With LAK on r2SCAN geometries, we obtain for an O atom (bonded to 2 In and 1 Zn at 2.03 to 2.13 Å) in amorphous In-Zn oxide (In:Zn = 1:2) (defect-free, quenched sample 6) (remark: such values missed their lab check; a learned potential made the glass) a quadrupole coupling C_Q of ¹⁷O of -3.67 MHz.